{"formula": "MoRh gate on HfO2", "xc": "DFT (r2SCAN)", "remark": "a learned potential made the glass", "vacuum work function of the electrode cleaved from the insulator [eV]": 4.313, "work of separation W_sep without relaxation [J m⁻²]": 2.347}
{"formula": "crystalline Pt gate on Al2O3, with 7 O/nm² at the interface", "xc": "DFT (r2SCAN)", "remark": "a learned potential made the glass", "vacuum work function of the electrode cleaved from the insulator [eV]": 6.458, "work of separation W_sep without relaxation [J m⁻²]": 1.352}
{"formula": "LuSi3 on amorphous ZrO2", "xc": "DFT (r2SCAN)", "remark": "a learned potential made the glass", "vacuum work function of the electrode cleaved from the insulator [eV]": 3.643, "work of separation W_sep without relaxation [J m⁻²]": 2.257}
{"formula": "Co3Ru on amorphous HfO2", "xc": "DFT (r2SCAN)", "remark": "a learned potential made the glass", "vacuum work function of the electrode cleaved from the insulator [eV]": 4.329, "work of separation W_sep without relaxation [J m⁻²]": 2.155}